Simulation summary

Crystal & Space group & Functional & Volume per atom [Å³/atom] \\
\hline
NbTaK2O6 & No. 146 & DFT (PBEsol) & 15.0 \\